First-principles data

HSE06 on r²SCAN geometries predicts that an O atom (bonded to 2 Ga and 1 Zn; to 1 In, 2 Ga and 1 Zn without the defect; 2.52 Å from the defect) at an O vacancy (charge 0; the missing O was bonded to 3 Ga; nearest metals Ga at 1.7 Å, Ga at 1.9 Å, Ga at 2.4 Å, Ga at 2.8 Å and Zn at 3.3 Å) in a-InGaZnO₄ (cooling rate 3 K/ps) (remark: such values missed their lab check; a learned potential made the glass) has a C_Q (e²qQ/h) of ¹⁷O of 4.34 MHz.